## Nb (space group Im$\bar{3}$m), Cr$_{i}$ center
r²SCAN results
Bader charge of Cr: -0.71 e
magnetic moment of Cr: 0 μB
relaxation volume: 18.5 Å³
shortest Cr-Nb distance: 2.21 Å